Computed values

* Mg12Ba2Si7 (No. 147): r2SCAN meta-GGA electrons per atom (filled shells, Ba 5p) 6.0, band centre from the valence band top (filled shells, Ba 5p) -13.94 eV, electrons per atom (filled shells, Si 3p) 4.5, band centre from the valence band top (filled shells, Si 3p) -2.26 eV
* Ta2S8At (No. 97): r2SCAN+rVV10 electrons per atom (filled shells, Ta 5d) 3.8, electrons per atom (filled shells, S 3p) 4.2, band centre from the Fermi level (filled shells, S 3p) -4.09 eV, electrons per atom (filled shells, At 6p) 5.2, band centre from the Fermi level (filled shells, At 6p) -1.14 eV
* ZnCr2(PO4)2 (C2/c): r2SCAN+U electrons per atom (filled shells, Zn 3d) 9.9, band centre from the valence band top (filled shells, Zn 3d) -6.96 eV, electrons per atom (filled shells, Cr 3d) 4.4, band centre from the valence band top (filled shells, Cr 3d) -1.98 eV, electrons per atom (filled shells, P 3p) 1.1, band centre from the valence band top (filled shells, P 3p) -7.79 eV
* ScCu3Si2 (Immm): r2SCAN meta-GGA electrons per atom (filled shells, Sc 3d) 2.0, band centre from the Fermi level (filled shells, Sc 3d) -2.39 eV, electrons per atom (filled shells, Cu 3d) 9.7, band centre from the Fermi level (filled shells, Cu 3d) -3.55 eV, electrons per atom (filled shells, Si 3p) 3.4, band centre from the Fermi level (filled shells, Si 3p) -3.57 eV